Simulation summary

Ba2AuCuAs2 (Amm2); LDA; density of states N(E) averaged over approximately E_F ± 0.4 eV: 0.160 states/eV per atom
Y2ZrP3 (Fmmm); optB86b-vdW; density of states N(E) averaged over approximately E_F ± 0.4 eV: 0.286 states/eV per atom
Pb3Hg5S6Se2 (P3m1); PBEsol; density of states N(E) averaged over approximately E_F ± 0.4 eV: 0.151 states/eV per atom
MgMnAu3Sn (R3m); N12 (remark: not the ground state); density of states N(E) averaged over approximately E_F ± 0.4 eV: 0.608 states/eV per atom; near-E_F spin polarization: -45.04 %; largest atomic spin magnetic moment: 3.678 μB
MgCo6P4 (P-6m2); LDA; density of states N(E) averaged over approximately E_F ± 0.4 eV: 0.554 states/eV per atom
TiNb2 (P63/mmc); HISS; density of states N(E) averaged over approximately E_F ± 0.4 eV: 0.806 states/eV per atom; highest Γ-point phonon frequency of the simulation cell: 340.3 cm-1
Li2HfZn2In (I4/mmm); optB86b-vdW; density of states N(E) averaged over approximately E_F ± 0.4 eV: 0.434 states/eV per atom
La5YAu4Ga2 (I4mm); HSE06 (remark: doubtful: the average over energy may be far from the value at the Fermi level itself, and can even change the other way); density of states N(E) averaged over approximately E_F ± 0.4 eV: 0.628 states/eV per atom
Ti5NbAl2C4 (P3m1); r2SCAN; density of states N(E) averaged over approximately E_F ± 0.4 eV: 0.318 states/eV per atom
ordered TaTe1.25Se0.75 (Cm); HSE06+D3(BJ); density of states N(E) averaged over approximately E_F ± 0.4 eV: 0.432 states/eV per atom
HfZrTa2V4Ge4 (I4mm); BLYP; density of states N(E) averaged over approximately E_F ± 0.4 eV: 0.494 states/eV per atom
TiPd (P4/mmm); PBEsol+SOC; density of states N(E) averaged over approximately E_F ± 0.4 eV: 1.293 states/eV per atom
SrCaY4Ag4Au2 (Imm2); r2SCAN; density of states N(E) averaged over approximately E_F ± 0.4 eV: 0.636 states/eV per atom; highest Γ-point phonon frequency of the simulation cell: 171.8 cm-1; energy relative to the composition-weighted average of CaY2Ag2Au and SrY2Ag2Au in their I4mm forms: 3.821 meV atom⁻¹
GdSc4 (I4/mmm); HISS; density of states N(E) averaged over approximately E_F ± 0.4 eV: 0.834 states/eV per atom; near-E_F spin polarization: 15.16 %; largest atomic spin magnetic moment: 7.525 μB
AuAgSn (Imm2); HISS+SOC; density of states N(E) averaged over approximately E_F ± 0.4 eV: 0.261 states/eV per atom
Sr2Au (P-3m1); MS0; density of states N(E) averaged over approximately E_F ± 0.4 eV: 0.699 states/eV per atom
V5Ge (Cmmm); revTPSS; density of states N(E) averaged over approximately E_F ± 0.4 eV: 1.000 states/eV per atom
Co2NiCu3Sn6 (R-3), at 4 GPa; HSE06; density of states N(E) averaged over approximately E_F ± 0.4 eV: 0.384 states/eV per atom
Ta3TiV2C6 (P4mm); PBEsol; density of states N(E) averaged over approximately E_F ± 0.4 eV: 0.435 states/eV per atom; G_Hill: 226.2 GPa; modulus of elasticity (Hill average): 549.1 GPa; elastic stiffness constant C11: 613.8 GPa; elastic stiffness constant C12: 228.0 GPa; elastic stiffness constant C13: 116.4 GPa
Au4In7Sb (P-43m); MS-PBEl (remark: doubtful); density of states N(E) averaged over approximately E_F ± 0.4 eV: 0.294 states/eV per atom
ZrMoN2 (P312), on the lattice of TiMoN2; PBEsol; density of states N(E) averaged over approximately E_F ± 0.4 eV: 0.271 states/eV per atom
VIr5 (Cmmm); r2SCAN; density of states N(E) averaged over approximately E_F ± 0.4 eV: 0.691 states/eV per atom
FeNi3 (P4/mmm); rVV10 (remark: not the ground state); density of states N(E) averaged over approximately E_F ± 0.4 eV: 1.362 states/eV per atom; near-E_F spin polarization: -11.01 %; largest atomic spin magnetic moment: 2.912 μB [expt.: FeNi3 (phase not stated): ordered moment 2.97 μB (for Fe, ordered alloy, order about 0.9 assumed, neutron diffraction)]
Sc4PAsBiSb (P2/m); vdW-DF-cx; density of states N(E) averaged over approximately E_F ± 0.4 eV: 0.303 states/eV per atom